With LDA, we obtain for an aluminum substitutional on tin (site 1 of 3) in monoclinic As6Bi2Sn3 (Cm) (1 out of 9) a density of states N(E) averaged over approximately E_F ± 0.4 eV of 0.288 states/eV per atom.
Calculations on SrZn2GeSi (I4mm) with HSE06 yield a density of states N(E) averaged over approximately E_F ± 0.4 eV of 0.158 states/eV per atom.
With r²SCAN+SOC, we obtain for a neutral Mo vacancy (site 4 of 4) in TaMo7 (P4/mmm) (32-atom cell) a density of states N(E) averaged over approximately E_F ± 0.4 eV of 0.552 states/eV per atom.
With OFR2, we obtain for a thallium substitutional on tin in α-tin monoxide (P4/nmm) (25% Tl-doped) a density of states N(E) averaged over approximately E_F ± 0.4 eV of 0.170 states/eV per atom.
Calculations on a neutral selenium antisite on the sulfur site (site 3 of 3) in orthorhombic MoS3SeV (Pmm2) (24 atoms per supercell) with r²SCAN yield a density of states N(E) averaged over approximately E_F ± 0.4 eV of 0.501 states/eV per atom.
With HSE06, we obtain for a lithium substitutional on nickel in hexagonal AlAuNiZr (P-6m2) (1 out of 8) a density of states N(E) averaged over approximately E_F ± 0.4 eV of 0.334 states/eV per atom.
With r²SCAN+SOC, we obtain for orthorhombic Ca2Ga3InRh4 (C222) a density of states N(E) averaged over approximately E_F ± 0.4 eV of 0.388 states/eV per atom.
Calculations on trigonal Al7Zn2 (P-31m) with LDA (remark: doubtful) yield a density of states N(E) averaged over approximately E_F ± 0.4 eV of 0.330 states/eV per atom.
With r²SCAN, we obtain for a neutral copper vacancy in cubic AuCu4Rh (F-43m) (24 atoms per supercell) a density of states N(E) averaged over approximately E_F ± 0.4 eV of 0.436 states/eV per atom.
Calculations on orthorhombic AlCu4Ga3Y2 (Amm2) with PBEsol yield a density of states N(E) averaged over approximately E_F ± 0.4 eV of 0.445 states/eV per atom and an YCu2Ga2–YCu2Al2 mixing energy (I4/mmm endmembers as reference) of -6.715 meV atom⁻¹.
Calculations on Zn substituting for Cu in Pt3Cu2 (P-3m1) (1 in 14) with rMS-RPBEl yield a density of states N(E) averaged over approximately E_F ± 0.4 eV of 0.799 states/eV per atom.
With HSEsol, we obtain for a neutral niobium vacancy in tetragonal Al2NbTi (P4/mmm) (32 atoms per supercell) a density of states N(E) averaged over approximately E_F ± 0.4 eV of 0.470 states/eV per atom.
With LDA, we obtain for RuPd2O6 (P-31m) a density of states N(E) averaged over approximately E_F ± 0.4 eV of 0.549 states/eV per atom, a spin polarization near E_F of -45.90 % and a largest single-site spin moment (m_max) of 0.880 Bohr magnetons.
With r²SCAN+SOC, we obtain for Y4AlS3 (Cmmm) a density of states N(E) averaged over approximately E_F ± 0.4 eV of 0.341 states/eV per atom.
With rVV10, we obtain for Cl substituting for Se (site 1 of 2) in Sc8As3PSe4 (R-3m) (1 in 8) a density of states N(E) averaged over approximately E_F ± 0.4 eV of 0.452 states/eV per atom.
Calculations on a neutral antimony vacancy (site 2 of 2) in monoclinic AsBiSb2Sc4 (P2/m) (32 atoms per supercell) with HSE06 yield a density of states N(E) averaged over approximately E_F ± 0.4 eV of 0.166 states/eV per atom.